Computed values

the transition state of the gas-phase ligand exchange Ru(acac)2(CO)2 + BH3 → RuH(acac)(CO)2 + BH2OC(CH3)(CHC(CH3)(O)), singlet path, step 1 of 2; acac: acetylacetonate
functional: ωB97X-V
Ru–O distance (bond broken in the reaction): 2.12 Å
Mayer bond order (MBO) of the Ru–O bond cleaved during the reaction: 0.52
B–H distance (bond broken in the reaction): 1.24 Å
Mayer bond order (MBO) of the B–H bond cleaved during the reaction: 0.80
distance between the Ru and H atoms that become bonded in the reaction: 2.24 Å
Mayer bond order (MBO) of the Ru–H bond created during the reaction: 0.15

transition state of the gas-phase ligand exchange Ru(acac)2(CO)2 + SiH(CH3)3 → RuH(acac)(CO)2 + Si(CH3)3(OC(CH3)(CHC(CH3)(O))), singlet path; acac: acetylacetonate
functional: ωB97X-D3(BJ)
interatomic distance R(Ru-O) of the cleaving bond: 2.09 Å
Mayer bond index of the breaking Ru···O bond: 0.32
interatomic distance R(Si-H) of the cleaving bond: 1.70 Å
Mayer bond index of the breaking Si···H bond: 0.39
incipient Ru–H bond distance: 1.65 Å
Mayer bond order of the forming Ru-H bond: 0.54

the gas-phase reaction Ru(dmpd)2 + Si(OH)(NH2)3 → Ru(OSi(NH2)3)(dmpd) + Hdmpd, second reactant: a molecular model of a silanol on nitride; surface modeled: silicon nitride; Hdmpd: 2,4-dimethyl-1,3-pentadiene, dmpd: 2,4-dimethylpentadienyl
functional: ωB97X-D3(BJ)
remark: the new group bends back onto the metal, which a surface may not allow
new Ru–O bond length in the first product: 2.01 Å
Mayer bond index for the Ru-O bond formed in the first product: 0.58
q_Ru (Hirshfeld, product 1): 0.39 e

reactant complex of the gas-phase protolysis Ru(acac)2(CO)2 + CH3CH(CH3)OH → Ru(CH3CH(CH3)O)(acac)(CO)2 + Hacac, singlet; Hacac: acetylacetone (enol), acac: acetylacetonate
functional: ωB97X-D3(BJ)
Ru–O distance (bond broken in the reaction): 2.05 Å
Mayer bond order (MBO) of the Ru–O bond cleaved during the reaction: 0.91
H–O distance (bond broken in the reaction): 0.97 Å
Mayer bond order (MBO) of the H–O bond cleaved during the reaction: 0.93
distance between the Ru and O atoms that become bonded in the reaction: 4.27 Å
Mayer bond order (MBO) of the Ru–O bond created during the reaction: 0.00